{"compound": "ZrSn2O6", "space_group": "P-31m", "method": "r2SCAN meta-GGA", "modulus of rigidity [GPa]": 102, "E [GPa]": 261}
{"compound": "In₂SiO₅", "space_group": "P2₁/c, no. 14", "method": "r2SCAN meta-GGA", "density [g/cm³]": 6.05, "E_hull (compound itself excluded from the hull) [meV/atom]": 62, "cohesive energy Ec [eV atom⁻¹]": 5.20}
{"compound": "Cd3ZnSe4", "space_group": "P-43m", "system": "interstitial Ag", "method": "r2SCAN+rVV10", "excess volume of the cell with one added Ag atom over the pristine cell [Å3]": 16.9, "ΔM_tot of the cell on adding one Ag atom [μ_B]": 0.00}
{"compound": "MoAlGe", "space_group": "Fdd2", "method": "r2SCAN meta-GGA", "atomic volume [A^3/atom]": 15}
{"compound": "YWO4", "space_group": "P-1", "system": "(010) surface", "method": "r2SCAN meta-GGA", "E_surf [J/m2]": 1.0}
{"compound": "Zn₂AlPN₄", "space_group": "I-4, no. 82", "method": "DD-r2SCANH with spin-orbit coupling", "computed band gap [eV]": 5.1}
{"compound": "Ag₂BiIClF₃", "space_group": "P-1, no. 2", "method": "HSE06 hybrid DFT", "formation enthalpy [eV atom⁻¹]": -1.5}
{"compound": "cubic double perovskite strontium aluminum tantalate", "method": "HSE06 hybrid DFT", "computed band gap [eV]": 5.3}
{"compound": "ScTi₃Pt₃AuGe₄", "space_group": "Pmm2, no. 25", "method": "r2SCAN meta-GGA", "modulus of rigidity [GPa]": 61, "E [GPa]": 160}
{"compound": "Ru₂HfSi", "space_group": "Fm-3m, no. 225", "system": "elements: metals", "method": "r2SCAN meta-GGA", "minimum anti-site pair energy [eV]": 1.21}
{"compound": "Sr₂PtZn", "space_group": "P6₃/mmc, no. 194", "method": "r2SCAN+rVV10", "net spin moment [μB/atom]": 0.0}
{"compound": "Zn₂Ti₃O₈", "space_group": "P-1, no. 2", "method": "r2SCAN meta-GGA", "atomic volume [A^3/atom]": 10}
{"compound": "Ca₃Zr₅O₁₃", "space_group": "P-1, no. 2", "method": "r2SCAN meta-GGA", "atomic volume [A^3/atom]": 14}
{"compound": "Pd₃Se₈", "space_group": "R-3, no. 148", "system": "(3-1-21) surface plane", "method": "r2SCAN meta-GGA", "E_surf [J/m2]": 0.4}
{"compound": "RbLiO", "space_group": "Pnma, no. 62", "method": "r2SCAN meta-GGA", "bulk elastic modulus [GPa]": 34}
{"compound": "Na2Ta2WS6", "space_group": "Cmc21", "system": "element: Na, temperature: 600, vacancies: 2", "method": "PET-MAD corrected by r2SCAN, by classical dynamics", "remark": "from a line fitted to a curved Arrhenius plot", "activation energy of sodium self-diffusion with 2% vacancies on the sodium sublattice from molecular dynamics with a DFT-corrected interatomic potential [eV]": 0.16}